DFT results

When Gd2Mg3Ni2 in Cmmm is calculated with HISS, the calculated band gap is 0.0 eV.